Simulation summary

We ran detailed balance with unit sticking on optB88-vdW//rev-vdW-DF2 on MoO2F_ads on molybdenum (321) (remark: the same calculation in rev-vdW-DF2 missed its lab check on binding energies) and found that its log10(kd/s⁻¹) for desorption at 200 °C is -45.8, its log10(kd/s⁻¹) for desorption at 300 °C is -34.6 and its log10(kd/s⁻¹) for desorption at 400 °C is -26.7.
When the reaction (Cp)* → CHCHCHCHCH* on Si-terminated PtSi(011) (axes b < a < c) is calculated with harmonic transition-state theory on RPBE//rev-vdW-DF2, the log10 of the rate constant of the forward reaction in s⁻¹ at 200 °C is -3.4, the log10 of the rate constant of the forward reaction in s⁻¹ at 300 °C is -0.3, the log10 of the rate constant of the forward reaction in s⁻¹ at 400 °C is 1.8 and the log10 of the reverse rate constant in s⁻¹ at 300 °C is 0.7.
We ran PBEsol on wurtzite ZnO containing 4.17 at.% strontium relative to total cations (stress-free, one quasi-random Zn46Sr2O48 cell, single domain) (remark: not checked against measurements) and found that its elastic stiffness coefficient c11 (Voigt notation) is 193 GPa, its elastic stiffness coefficient c12 (Voigt notation) is 119 GPa, its elastic stiffness coefficient c13 (Voigt notation) is 107 GPa, its elastic stiffness coefficient c33 (Voigt notation) is 200 GPa and its elastic stiffness coefficient c44 (Voigt notation) is 34 GPa.
We ran RPBE + harmonic transition-state theory on rescaled r2SCAN geometries and vibrations on diffusion of interstitial Br in nickel monoaluminide (NiAl) in Pm-3m (remark: not checked against measurements; the small cell strains the interstitial, raising its energy; the small cell strains the saddle, raising its energy; most of the impurity would be trapped at vacancies, so a measured diffusivity would be lower) and found that its common logarithm of the diffusion constant in m² s⁻¹ at 100 °C is -11.7, its common logarithm of the diffusion constant in m² s⁻¹ at 400 °C is -9.7, its common logarithm of the diffusion constant in m² s⁻¹ at 800 °C is -8.8, its activation energy for diffusion from the Arrhenius slope at 400 °C is 0.34 eV and its log₁₀ of the diffusivity prefactor in m²/s at 400 °C is -7.2.
We ran transition-state theory on r2SCAN+rVV10 on the reaction [C2H3O2]* + Ru(EtCp)2 → EtCp* + [C2H3O2]Ru(EtCp)* (Ru(EtCp)2 = bis(ethylcyclopentadienyl)ruthenium) at a full inhibitor layer of acetic acid (bound by AcOH + OH* → C2H3O2* + H2O; 5.4 per nm²), less one molecule per cell, on OH-terminated amorphous Al2O3 (7.2 OH nm⁻²) (1.11 nm² cell, gas at 10 Pa) (remark: not checked against measurements; from a constrained structure, not a true saddle; one patch of a glass that a learned potential made; the final products' energy is unknown; the reference layer relaxed to a lower form; the slab has a lower form; with estimated vibrations) and found that its log10(net TOF / s⁻¹) at 150 °C, without competing reactions is -44.3, its log10(net TOF / s⁻¹) at 250 °C, without competing reactions is -36.3 and its log10(net TOF / s⁻¹) at 350 °C, without competing reactions is -30.8.
We ran PBE0-D3(BJ)/SMD//B3LYP-D4 with 12 explicit outer waters on the dissociation of [Cu(C2HO4)(H2O)5]⁺ into [Cu(C2O4)(H2O)4], H2O and H⁺ in water (ligand, in any protonation state: oxalate) (remark: the same calculation in ωB97M-V/SMD missed its lab check; the method's mean absolute error on like measurements is 2.2 log units) and found that its acid ionization constant (pK_a) at 25 °C is -5.5.
We ran PBE0-D3(BJ)//ωB97X-D3(BJ) on the gas-phase dissociative ionization e⁻ + Ru(CO)4(thf) → Ru(CO)4⁺ + THF + 2 e⁻ (thf: tetrahydrofuran) (remark: not checked against measurements) and found that its 0 K thermochemical limit for the reaction is 8.07 eV.
When an O atom (bonded to 2 In and 1 Ga; 3.92 Å from the defect) at an O vacancy holding one H (charge +1; as H on metal; the missing O was bonded to 2 In, 1 Ga and 1 Zn; nearest metals In at 2.0 Å, Zn at 2.2 Å, In at 2.8 Å, Ga at 3.3 Å and Ga at 3.5 Å) in a-InGaZnO4 (cooling rate 270 K/ps) is calculated with HSE06 on r2SCAN geometries (remark: such values missed their lab check; a learned potential made the glass; includes a lasting rearrangement of the glass), the C_Q(¹⁷O) is 4.50 MHz.